Simulation summary

Q: What does HSE06 with spin–orbit coupling give for holes in CdPtF6 (space group R-3) (remark: The holes are so heavy that they may hop rather than move in bands, which the calculation assumes)?
A: The Seebeck coefficient at 600 K (doping 1e+18 per cm³) is 842 μV/K, the Seebeck coefficient at 600 K (doping 1e+19 per cm³) is 643 μV/K, the Seebeck coefficient at 600 K (doping 1e+20 per cm³) is 445 μV/K and the Seebeck coefficient at 600 K (doping 1e+21 per cm³) is 243 μV/K.